r²SCAN run on wurtzite ZnO (P63mc), +4.5% shear deformation between [0001] and [11-20] finished: mean distance to the nearest neighbour = 1.974 Å, shortest distance from Zn to its first shell of neighbours = 1.974 Å, longest distance from Zn to its first shell of neighbours = 1.981 Å